Compound & Space group & System & Functional & Remark & Result \\
\hline
gaseous TiOCl2 & - & name: dichlorooxotitanium & ωB97X-D3(BJ) & - & harmonic wavenumber (mode 1 of 6 in ascending order) 58 cm-1; harmonic wavenumber (mode 2 of 6 in ascending order) 117 cm-1; harmonic wavenumber (mode 3 of 6 in ascending order) 224 cm-1; harmonic wavenumber (mode 4 of 6 in ascending order) 402 cm-1; harmonic wavenumber (mode 5 of 6 in ascending order) 535 cm-1; harmonic wavenumber (mode 6 of 6 in ascending order) 1140 cm-1 \\
beta-Si$_3$N$_4$ & - & substitutional Ge impurity at the Si site paired with a substitutional C impurity at the Si site, charge -2, C1 symmetry, local vibrational mode: the 2nd highest of 2 found about its light atoms, mostly of atoms other than the defect's C, in a phonon gap & RPBE at r²SCAN's lattice & its lab check passed, but had no case like this; further local modes may be missing; may lie within the host's longitudinal optical band & harmonic wavenumber 756 cm-1 \\
(2×1) phase of H-covered Si(001) & - & band of the wag of GeH2 bonded to two Si (mixed with the twist of GeH2 bonded to two Si; one mode per cell) at the reacting site before the step H* + H* → H2(g) (with both atoms from the first of two neighbouring top atoms that aren't dimerised (SiH-H and GeH-H); each site atom also has an outer H), 2.4 nm² supercell & PBEsol & - & harmonic wavenumber 562 cm-1 \\
monoclinic HfO$_2$ & #14 & interstitial O paired with a substitutional Zr impurity at the Hf site, charge 0, at a 3-fold site of O, C1 symmetry, local vibrational mode: the only one, mainly a stretch of O-O & PBEsol at r²SCAN's lattice & its lab check passed, but had no case like this & harmonic wavenumber 916 cm-1 \\
α-cristobalite SiO2(101) with 4.9 single silanols per nm² & - & band of the Si-I stretch of I bonded to Si (mixed with the skeletal bend at SiH2 bonded to I and O; one mode per cell) at the reacting site before the step O-SiH2I* + H2O → O-SiH2(OH)* + HI (earlier: SiH2I2 binds at O-H and loses I as HI), 1.6 nm² cell & r²SCAN+rVV10 & such values missed their lab check in r2SCAN+rVV10; less sure, as it couples to atoms that were held & harmonic wavenumber 356 cm-1; harmonic wavenumber with D in place of H 346 cm-1 \\
(2×1)-reconstructed Ge(100) surface with each dimer atom capped by a single H & - & band of the antisymmetric N-C stretch of CH3 bonded to N (mixed with the skeletal bend at Hf bonded to Ge and three N; rock of CH3 bonded to N; 3 modes per cell) at the reacting site after the step Ge-H* + Hf(NMe2)4 → Ge-Hf(NMe2)3* + HNMe2, 1.3 nm² supercell & PBEsol & the product may have lower forms & harmonic wavenumber (intensity-weighted mean) 1181 cm-1 \\
gaseous TeOF2⁺ & - & doublet, cation of: difluorooxotellurium & ωB97X-D3(BJ) & - & harmonic wavenumber (mode 1 of 6 in ascending order) 189 cm-1; harmonic wavenumber (mode 2 of 6 in ascending order) 230 cm-1; harmonic wavenumber (mode 3 of 6 in ascending order) 260 cm-1; harmonic wavenumber (mode 4 of 6 in ascending order) 706 cm-1; harmonic wavenumber (mode 5 of 6 in ascending order) 749 cm-1; harmonic wavenumber (mode 6 of 6 in ascending order) 761 cm-1 \\
α-Al2O3 & R-3c & C on Al's site next to interstitial O, charge -3, C1 symmetry, local vibrational mode: the 3rd highest of 3 & PBEsol at r²SCAN's lattice & its lab check passed, but had no case like this & harmonic wavenumber 983 cm-1 \\